First-principles data

When the reaction O-H* + MoCl5 → O-MoCl4* + HCl at a full inhibitor layer of HCOOH (bound by HCOOH + OH* → CHO2* + H2O; 4.1 per nm²), less one molecule per cell, on amorphous SiO2 with 4.1 OH per 100 Å² of surface (1.45 nm² cell) is calculated with rev-vdW-DF2//r2SCAN+rVV10 (remark: not checked against measurements; one patch of a glass that a learned potential made; the slab has a lower form), the ΔE_TS (vs. separated reactants) is 0.91 eV, the surface reaction barrier starting from the adsorbed state is 1.71 eV, the transition-state destabilization by the inhibitor (positive if raised), inhibited minus uninhibited surface at their respective best sites is 1.22 eV, the ΔE, separated reactants → adsorbed products is -0.09 eV and the ΔE, separated reactants → separated products is 0.30 eV.